DFT results

HSE06+BSE gives Ag2CaPbBr6 [R3] a binding energy of the first direct exciton of 0.626 eV and a n_BSE(589 nm) of 2.226.
r2SCAN meta-GGA gives Rb₂P₃N₃ [#69] a maximum phonon frequency at Γ (simulation cell) of 1405 cm^-1.